the reaction MoOF2* → MoOF* + F* on Mo(321)
functional: harmonic transition-state theory on r2SCAN+rVV10//rev-vdW-DF2
remark: the same calculation in rev-vdW-DF2 missed its lab check on barriers; no saddle was found on the path
log10 of the forward rate constant in s⁻¹ at 200 °C: 12.1
log10 of the forward rate constant in s⁻¹ at 300 °C: 12.4
log10 of the forward rate constant in s⁻¹ at 400 °C: 12.7
log10 of the reverse rate coefficient in s⁻¹ per surface site at 300 °C, for unit coverages of the reacting species: 5.0

CNH(ads) → CN(ads) + H(ads) on Al-terminated Al$_3$Ti(110)
functional: harmonic transition-state theory on optB88-vdW//rev-vdW-DF2
remark: the same calculation in rev-vdW-DF2 missed its lab check on barriers
log10 of the forward rate constant in s⁻¹ at 200 °C: 3.8
log10 of the forward rate constant in s⁻¹ at 300 °C: 5.5
log10 of the forward rate constant in s⁻¹ at 400 °C: 6.7
log10 of the reverse rate coefficient in s⁻¹ per surface site at 300 °C, for unit coverages of the reacting species: 3.1

CH$_2$CHCH_ad → CHCHCH_ad + H_ad on δ-Ni$_2$Si (100) (Ni-terminated, axes b < a < c)
functional: harmonic transition-state theory on RPBE//rev-vdW-DF2
log10 of the forward rate constant in s⁻¹ at 200 °C: 7.2
log10 of the forward rate constant in s⁻¹ at 300 °C: 8.3
log10 of the forward rate constant in s⁻¹ at 400 °C: 9.0
log10 of the reverse rate coefficient in s⁻¹ per surface site at 300 °C, for unit coverages of the reacting species: 8.4

H-transfer step from adsorbed C$_2$H$_2$ to the Rh(111) surface, C$_2$H$_2$* → CHC* + H*
functional: harmonic transition-state theory on r2SCAN+rVV10//rev-vdW-DF2
remark: the same calculation in rev-vdW-DF2 missed its lab check on barriers; the slab's lower magnetic state isn't used
log10 of the forward rate constant in s⁻¹ at 200 °C: 5.1
log10 of the forward rate constant in s⁻¹ at 300 °C: 6.6
log10 of the forward rate constant in s⁻¹ at 400 °C: 7.7
log10 of the reverse rate coefficient in s⁻¹ per surface site at 300 °C, for unit coverages of the reacting species: 6.8
log10 of the reaction probability per gas-surface collision at 300 °C: 0.0